Calculated properties

* Sc2S2Se (R3m): rev-vdW-DF2 (remark: without LO-TO splitting) highest zone-center phonon 341 cm⁻¹
* In2AlAs3 (Imm2): DFT-PBEsol (remark: without LO-TO splitting) highest zone-center phonon 338 cm⁻¹
* Li2PbSi (F-43m): PET-OMAD-S (machine-learned potential) (remark: without LO-TO splitting) highest zone-center phonon 247 cm⁻¹
* Cd4Hg2S5Se (P3m1): PET-OMat-S (machine-learned potential) (remark: without LO-TO splitting) highest zone-center phonon 278 cm⁻¹
* Ru3CuAl6 (P3m1): MACE-MPA-0 (machine-learned potential) (remark: without LO-TO splitting) highest zone-center phonon 355 cm⁻¹
* C5H5N3O (P-1), at 4 GPa: r2SCAN+D3(BJ) (remark: without LO-TO splitting) highest zone-center phonon 3572 cm⁻¹
* RuNiGe2Si2 (R-3m): SevenNet-l3i5 (machine-learned potential) (remark: without LO-TO splitting) highest zone-center phonon 294 cm⁻¹
* CsScH2P2O8 (P21/c), +1.5% strain applied along the [100] axis: DFT-PBEsol (remark: without LO-TO splitting) highest zone-center phonon 3369 cm⁻¹
* MgCuSSe (R3m): SevenNet-0 (machine-learned potential) (remark: without LO-TO splitting) highest zone-center phonon 329 cm⁻¹
* KRhS2 (R3m): PET-OMAD-S (machine-learned potential) (remark: without LO-TO splitting) highest zone-center phonon 323 cm⁻¹
* CaF2-type nickel disilicide, ε_biax = -1.5% in the (001) plane: DFT-PBEsol (remark: without LO-TO splitting) highest zone-center phonon 348 cm⁻¹
* RbLi2YCl6 (R-3): SevenNet-l3i5 (machine-learned potential) (remark: without LO-TO splitting) highest zone-center phonon 302 cm⁻¹
* C6H8N2 (P21/c), at 1.5 GPa: r2SCAN+D3(BJ) (remark: without LO-TO splitting) highest zone-center phonon 3158 cm⁻¹
* Co4PtNi (P-6m2): DFT-PBEsol (remark: without LO-TO splitting) highest zone-center phonon 315 cm⁻¹
* LiBrF6 (R-3m): PET-MAD-S 1.6 (machine-learned potential) (remark: without LO-TO splitting) highest zone-center phonon 567 cm⁻¹
* In4Ga2Sb3As3 (P-4m2): PET-MAD-S 1.6 (machine-learned potential) (remark: without LO-TO splitting) highest zone-center phonon 242 cm⁻¹
* MgK2SiSe4 (I-42m): DFT-PBEsol (remark: without LO-TO splitting) highest zone-center phonon 432 cm⁻¹
* LiF2H (R-3m), ε_biax = +4.5% in the (11-20) plane: DFT-PBEsol (remark: without LO-TO splitting) highest zone-center phonon 1722 cm⁻¹
* InAl3N3Sb (Cm): DFT-HSE06 (remark: without LO-TO splitting) highest zone-center phonon 861 cm⁻¹
* SrZn2Te3 (P-3m1): PET-OMat-S (machine-learned potential) (remark: without LO-TO splitting) highest zone-center phonon 143 cm⁻¹
* Pb3F4Br2 (P-3m1): DFT-PBEsol (remark: without LO-TO splitting) highest zone-center phonon 296 cm⁻¹
* AlB2-type magnesium diboride: MACE-MPA-0 (machine-learned potential) (remark: without LO-TO splitting) highest zone-center phonon 584 cm⁻¹
* VAu3 (Pm-3m): DFT-PBEsol (remark: without LO-TO splitting) highest zone-center phonon 175 cm⁻¹
* IrAu5 (Cmmm): SevenNet-0 (machine-learned potential) (remark: without LO-TO splitting) highest zone-center phonon 120 cm⁻¹